formula & symmetry & system & functional & remark & result \\
\hline
AgZn2AlSe4 & I-42m & (100) surface, 14.4 Å film & TM & doubtful: it includes the strain energy of another functional's geometry & surface energy 0.7 J/m2 \\
Ga3Al3NAs5 & Pm, #6 & neutral gallium-on-aluminum antisite (GaAl) (next to 1 N), 24-atom supercell & r²SCAN & - & largest shift of a host atom 0.039 Å \\
(100) NaAg2Cl3 surface & I4/mmm, #139 & t_film = 5.8 Å & HSE06 & - & electron affinity 3.3 eV \\
Mo4S3Se3Te2 & Cm, #8 & neutral vacancy on the molybdenum sublattice (VMo) (site 1 of 4), 24-atom supercell & HSE06+D3(BJ) & - & computed widest gap near the Fermi level 0.238 eV; computed gap between filled and empty levels 0.238 eV \\
WMo8Pt3 & P2/m & neutral Mo vacancy (site 1 of 5), 24-atom cell, from the pure elements & r2SCAN+SOC & doubtful: it includes the strain energy of another functional's geometry & formation energy 2.5 eV \\
4H-Ge & P63/mmc & (10-11) surface, 7.6 Å film, hydrogen-capped & PBEsol & - & computed band gap 1.0 eV \\
(110) Cs2NaTiF6 surface & Fm-3m, #225 & t_film = 9.3 Å & r²SCAN & doubtful: the reference from which the result counts may be unsound & surface energy 0.3 J/m2 \\
Ba2CuGe2O7 & P-421m, #113 & - & PBEsol & - & volume 16 Å³/atom \\